{"formula": "AgIn4AlSe8", "sg": "No. 111", "xc": "r2SCAN+rVV10", "average self-force constant of Ag [N/m]": 51, "average self-force constant of In [N/m]": 139, "average self-force constant of Al [N/m]": 164, "average self-force constant of Se [N/m]": 119}
{"formula": "Ba6Ni5O15", "sg": "No. 155", "case": "inner-shell 3d electrons of Ba atoms, reference: barium, in space group 229", "xc": "r2SCAN", "binding energy relative to the valence band maximum [eV]": 778.80, "binding energy shift ΔEB [eV]": -1.70, "initial-state contribution to the binding energy shift [eV]": -3.32, "BE shift due to core-hole screening [eV]": 1.62}